First-principles data

We ran optB86b-vdW on trigonal Cd5Te4I2 (No. 164) and found that its mass density is 5.52 g/cm3, its energy relative to the most stable decomposition products is 152 meV/atom and its N(E_F) is 0.35 per eV per atom.
We ran r²SCAN on cubic SrRh2Pb (No. 225) and found that its net magnetization is 0.00 μB/atom.
When Bi2O3 (C2/m) is calculated with DD-r2SCANH with spin-orbit coupling, the calculated band-gap energy is 2.64 eV. Experiment gives Bi2O3 (α, monoclinic, P21/c) a band gap of 2.85 eV.
We ran r²SCAN on LiSn2 (Pbam) (no spin) and found that its mass density is 5.91 g/cm3, its atomization energy per atom is 2.86 eV per atom and its N(E_F) is 0.373 per eV per atom.
When rhombohedral CoGaO3 (No. 161) is calculated with r2SCAN+rVV10, the mass density is 6.55 g/cm3, the energy relative to the most stable decomposition products is 36 meV/atom and the atomization energy per atom is 5.04 eV per atom.
We ran r2SCAN+rVV10 on cubic LuCr2Ga (No. 225) and found that its conduction-band density of states effective mass is 1.74 m₀, its electron effective mass in the lightest direction is 0.41 m₀, its electron effective mass in the heaviest direction is 0.41 m₀, its energy of the next band above the CBM at the same k-point, relative to the CBM is 0.99 eV, its valence-band DOS effective mass is 1.36 m₀ and its effective hole mass m_h* along the direction of smallest mass is 0.70 m₀.
When rhombohedral KScSe2 (No. 166) is calculated with r2SCAN+rVV10, the mass density is 3.91 g/cm3, the energy relative to the most stable decomposition products is -141 meV/atom and the atomization energy per atom is 4.53 eV per atom.
We ran r2SCAN, from the Fermi surface on FeB-type lanthanum monosilicide and found that its average Drude plasma frequency is 2.99 eV.
We ran perturbation theory (r2SCAN) on orthorhombic KGaSbH (No. 31) (temperature: 300, bands: hse06, carriers: electrons, doping: 19) and found that its high-frequency dielectric constant used as input to AMSET is 6.9.
We ran r2SCAN+rVV10 on tetragonal BaMgSn (No. 129) and found that its LSPR quality factor −ε′/ε″ (λ = 633 nm) is 0.00, its reflectivity R(λ = 633 nm) is 52 %, its light transmittance τ_v of a layer of thickness 10 nm under daylight illumination is 21 % and its reflectance contrast between polarisations at 633 nm is 1 points.
We ran vdW-DF-cx on tetragonal thallium fluoride (No. 129) and found that its calculated band-gap energy is 2.85 eV.
When calcite-type gallium borate is calculated with HSE06, of the electrons alone, at long wavelengths, the Δn is 0.087 and the refractive index is 1.832.